formula & symmetry & system & theory & result \\
\hline
lithium triniobate & Cm, #8 & - & r2SCAN & largest shear thickness coupling k2 12.5 %; largest clamped film e31f 2.73 C/m²; largest harvesting figure 30.8 GPa \\
cadmium dichloride & R$\bar{3}$m, #166 & at 300 K & r2SCAN+rVV10 & frequency below which heat is carried in 100 nm grains (50%) 52 cm-1; frequency below which heat is carried in 100 nm grains (90%) 142 cm-1 \\